| compound | symmetry | case | method | volume per atom [Å³/atom] |
|---|---|---|---|---|
| FeGe2 | Fmmm | at 5 GPa | MACE-MPA-0 (machine-learned potential) | 14 |
| ordered InSe0.5S0.5 | R3m | - | DFT-LDA | 27 |
| In4B2NSb5 | P3m1 | - | MACE-MPA-0 (machine-learned potential) | 24 |
| AlP2N3 | C2/m | - | rev-vdW-DF2 | 12 |